Task: estimate the r²SCAN+U result for La2FePtO6 (P-1).
Answer: stiffness matrix element C44 42.2 GPa, stiffness matrix element C55 6.8 GPa, stiffness matrix element C66 71.1 GPa, stiffness matrix element C14 10.4 GPa, stiffness matrix element C15 12.0 GPa and stiffness matrix element C16 17.7 GPa

Q: What does r2SCAN give for Ni1 Rh1 Ta4 (No. 97)?
A: The density of states at the Fermi energy is 0.77 per eV per atom.

Q: What does r²SCAN+rVV10 give for Ba2 S4 Ti1 (No. 139)?
A: The shortest Ti–S bond length is 2.37 angstrom and the shortest Ba–S bond length is 3.11 angstrom.

Q: What does r2SCAN give for La2CoAgC (P4/mmm)?
A: The bare Drude plasma energy is 2.75 eV, the minimum unscreened plasma energy over polarizations is 2.65 eV, the lowest plasmon excitation energy is 11.49 eV, the solar-weighted absorptance of an optically thick sample is 47 %, the light transmittance τ_v of a 10 nm layer is 29 % and the bandwidth of hyperbolic dispersion is 0.00 eV.

Task: estimate the r²SCAN+rVV10 result for In1 Np1 S6 Sr2 (No. 14).
Answer: In 5s electron count per atom (filled states) 0.9, mean energy of the filled indium 5s states measured from the valence band edge -6.62 eV, In 5p electron count per atom (filled states) 1.6, Np 6d electron count per atom (filled states) 2.7, Np 5f electron count per atom (filled states) 3.9 and mean energy of the filled neptunium 5f states measured from the valence band edge -1.13 eV

Task: estimate the r2SCAN result for Al1 C2 Hf4 N1 (No. 194).
Answer: mean atomic volume 14.2 Å³/atom

Q: What does r2SCAN give for Cu4 Sc1 Si4 Y2 (No. 71)?
A: The average interband contribution to Im(ε) in the 800–2500 nm range is 20.

Task: estimate the r2SCAN result for Bi2 Fe1 Zr5 (No. 55).
Answer: magnetization M 0.03 μ_B/atom

Q: What does HSE06 give for Br6 In1 Rb1 Th1 (No. 163)?
A: The theoretical minimum direct band gap is 4.41 eV, the bandgap calculated with spin–orbit coupling (SOC) is 4.30 eV and the theoretical lowest direct energy gap with spin–orbit effects is 4.33 eV.

Q: What does r²SCAN+U give for Ba1 F5 V1 (No. 15)?
A: The magnetization M is 0.00 μ_B/atom.

Q: What does r²SCAN+rVV10 give for C2H12F6N2O6P2U2 (No. 2)?
A: The O 2p electron count per atom (filled states) is 4.9, the mean energy of the filled oxygen 2p states measured from the valence band edge is -4.85 eV, the F 2p electron count per atom (filled states) is 5.5 and the mean energy of the filled fluorine 2p states measured from the valence band edge is -5.26 eV.

Q: What does r²SCAN+rVV10 give for Ba2 Cu2 Hf1 Se5 (No. 12)?
A: The stiffness matrix element C44 is 25.9 GPa, the stiffness matrix element C55 is 30.7 GPa, the stiffness matrix element C66 is 38.5 GPa, the stiffness matrix element C15 is 2.7 GPa, the stiffness matrix element C25 is 1.5 GPa and the stiffness matrix element C35 is -0.2 GPa.

Task: estimate the r²SCAN+rVV10 result for titanic sulfate (Ti(SO4)2) (No. 12).
Answer: VB1–VB2 splitting 0.02 eV

Task: estimate the r2SCAN result for In2 Mn1 Pd9 (No. 123).
Answer: Bader partial charge averaged over Mn sites 0.97 e, Bader partial charge averaged over Pd sites -0.30 e and Bader partial charge averaged over In sites 0.85 e

Q: What does r²SCAN+rVV10 give for NaLiPaCl6 (P-31c)?
A: The magnetization M is 0.11 μ_B/atom.

Q: What does r2SCAN give for NaBa2AgO4 (P4/mmm)?
A: The m* of holes parallel to the (001) plane is 2.1 m_0 and the c-axis hole effective mass is 1.6 m_0.